| Crystal | Symmetry | System | experimental value | Theory | Formation energy [eV per atom] |
|---|---|---|---|---|---|
| monoclinic sodium copper gallium oxide Na4CuGa5O10 | C2/m, no. 12 | spin-paired calculation | - | r²SCAN | -1.88 |
| trigonal manganese cobalt germanide MnCo3Ge2 | P-3m1, no. 164 | - | - | r²SCAN | -0.19 |
| orthorhombic lithium magnesium titanium oxide Li2MgTiO4 | Pmn2_1, no. 31 | - | - | r²SCAN | -2.85 |
| orthorhombic ordered Cs0.75Li0.25Pb | Cmcm, no. 63 | - | - | r²SCAN | -0.38 |
| orthorhombic thorium nitride ThN2 | Immm, no. 71 | - | - | r²SCAN | -1.19 |
| monoclinic manganese chromium oxide Mn2CrO4 | C2/c, no. 15 | - | - | r2SCAN+U | -2.19 |
| orthorhombic lead tin sulfide PbSnS3 | Pnma, no. 62 | - | - | r²SCAN | -0.57 |
| orthorhombic LiCs2PO4 | Cmc2_1, no. 36 | - | - | r²SCAN | -2.45 |
| tetragonal cesium gallium tin telluride CsGaSnTe4 | P4/nbm, no. 125 | - | - | r2SCAN+rVV10 | -0.57 |
| rhombohedral Ba3Fe7O15B | R3, no. 146 | - | - | r²SCAN | -2.18 |
| tetragonal Cu2YGeSi | I4mm, no. 107 | - | - | r²SCAN | -0.59 |
| Sc2ZrAs2Se2 | P21/m | - | - | r2SCAN+rVV10 | -1.59 |
| hexagonal molybdenum chromium carbide MoCrC2 | P-6m2, no. 187 | - | - | GGA-PBE | -0.02 |
| LiFeF4 | Cmmm | - | - | HSE | -2.80 |
| monoclinic sodium gadolinium mercury oxide NaGdHgO3 | P2_1/m, no. 11 | - | - | r²SCAN | -2.13 |
| cubic calcium oxide CaO | Pm-3m, no. 221 | - | CaO (rock-salt, Fm-3m): formation enthalpy -634.3 kJ/mol (298 K) | r2SCAN0 | -2.73 |
| hexagonal Nb6SiB2 | P-62m, no. 189 | - | - | GGA-PBE | -0.28 |
| tetragonal AcRh2Zn2 intermetallic | I4/mmm, no. 139 | - | - | GGA-PBE | -0.52 |
| orthorhombic cesium silver oxide Cs3Ag2O4 | Cmcm, no. 63 | - | - | r2SCAN+rVV10 | -0.95 |
| monoclinic Sr4SiI4 | C2/m, no. 12 | - | - | r2SCAN+rVV10 | -1.47 |
| orthorhombic rubidium lithium zirconium fluoride RbLiZrF6 | Immm, no. 71 | - | - | r²SCAN | -3.65 |
| rhombohedral Rh4AsTe7 | R3, no. 146 | - | - | optB86b-vdW | -0.39 |
| rhombohedral sodium manganese iridium oxide Na2MnIrO6 | R3, no. 146 | - | - | r²SCAN | -1.52 |
| monoclinic silver vanadium oxide Ag2V2O7 | C2/m, no. 12 | - | - | r²SCAN | -1.63 |
| tetragonal Hf6CoIn intermetallic | P4/mmm, no. 123 | - | - | r²SCAN | -0.15 |
| Sr5Pb3 | I4/mcm | - | - | r²SCAN | -0.71 |
| cubic CsTlSn intermetallic | P-43m, no. 215 | - | - | r²SCAN | 0.00 |
| rhombohedral strontium vanadium oxide Sr3V2O8 | R-3m, no. 166 | - | - | r2SCAN+D3 | -3.15 |
| orthorhombic NbTiSrRbO6 | Pmn2_1, no. 31 | - | - | r²SCAN | -3.07 |
| rhombohedral rubidium nitride RbN3 | R-3m, no. 166 | - | RbN3 (I4/mcm): formation enthalpy -0.42 kJ/mol (298 K) | r²SCAN | -0.15 |
| MgGa2 | P63/mmc | - | MgGa2 (phase not stated): formation enthalpy -34.2 kJ/mol, or -0.11815 eV/atom (referred to solid Mg and solid Ga) | GGA-PBE | -0.12 |
| monoclinic sodium silver chloride NaAgCl4 | P2_1/c, no. 14 | - | - | HSEsol | -0.83 |